Computed values

Task: estimate the SevenNet-l3i5 (machine-learned potential) result for Cu3FeSe4 (P-43m).
Answer: speed of sound (longitudinal, polycrystalline) 3.047 km/s, transverse acoustic velocity v<sub>T</sub> in polycrystalline form 1.461 km/s and Debye temperature Θ<sub>D</sub> from the average sound velocity 174.0 K

Task: estimate the MACE-MPA-0 (machine-learned potential) result for Cs2KCu3AsP (R3m).
Answer: formation enthalpy -0.2 eV per atom

Q: What does DFT-PBEsol give for HfZrCdC (No. 38) (1 + 1 superlattice)?
A: The formation enthalpy is -0.6 eV per atom.

Task: estimate the DFT-PBEsol result for HgCu<sub>2</sub>SbSe<sub>2</sub>S<sub>2</sub> (No. 42) (1 + 1 superlattice).
Answer: mean atomic volume 23 Å3/atom

Task: estimate the rev-vdW-DF2 result for an ultrathin sheet of PbZnSe<sub>2</sub> (two layers, parallel, Se over a hollow).
Answer: lattice parameter a 4.038 Å, mean NN distance 2.585 Å, vertical distance between the top and bottom atoms 12.82 Å and center-to-center interlayer distance 7.887 Å

Q: What does DFT-r2SCAN give for dinickel boride (No. 140)?
A: The D(E) averaged from about 0.4 eV below to about 0.4 eV above E<sub>F</sub> is 0.617 states/eV per atom.

Task: estimate the DFT-PBEsol result for Rb2SrCaAsP (Pm) (2 + 2 superlattice).
Answer: bulk modulus 22 GPa

Q: What does DFT-PBEsol give for Ni<sub>2</sub>ZnHgGa<sub>2</sub> (No. 47) (1 + 1 superlattice)?
A: The spectral reflectance at 589 nm is 39.69 %, the n(589 nm) is 2.613, the extinction coefficient k at 589 nm is 2.068, the n(193 nm) is 0.992 and the extinction coefficient k at 193 nm is 1.982.

Task: estimate the r2SCAN-L result for CuNiAlB<sub>2</sub> (No. 65) (2 + 2 superlattice).
Answer: D(E) averaged from about 0.4 eV below to about 0.4 eV above E<sub>F</sub> 0.340 states/eV per atom

Task: estimate the DFT-PBEsol result for LaScAl<sub>2</sub>O<sub>6</sub> (No. 123) (1 + 1 superlattice).
Answer: formation enthalpy -3.2 eV per atom

Task: estimate the WC result for Ti6GeSb (Amm2) (1 + 1 superlattice).
Answer: calculated E<sub>gap</sub> 0.0 eV

Q: What does DFT-r2SCAN give for ZnSnGePBi (No. 1)?
A: The D<sub>calc</sub> is 6.603 g/cc, the mean NN distance is 2.512 Å, the lattice parameter a is 4.202 Å, the cell length b is 4.978 Å, the unit-cell parameter c is 6.430 Å and the average bond length from Bi to its 4 closest atoms is 2.865 Å.